| compound | case | functional | R(Ge-Ge) in the transition-state geometry, new bond [Å] | R(Cl-Ge) in the transition-state geometry, new bond [Å] | TS bond length of the Ge–Cl bond that is cleaved [Å] | ν_i(TS), lower bound [1/cm] |
|---|---|---|---|---|---|---|
| clean Ge(111)-2×2 with adatoms | reaction GeH3Cl(g) → GeH3* + Cl* (dissociative adsorption; GeH3 goes to the Ge rest atom and Cl to the Ge adatom) at an adatom and the nearest rest atom (bare Ge and bare Ge), 1.66 nm² cell | r²SCAN+rVV10 | 2.89 | 2.75 | 2.37 | 86 |